Sc2HgIn (Fm-3m) was studied in DFT-HSE06, where its E_form equals -0.5 eV/atom.
Within DFT-HSE06, NaHClBr (#8) (+1.5% biaxial strain in the (100) plane, other dimensions held) is found to have a calculated minimum direct band gap of 5.632 eV.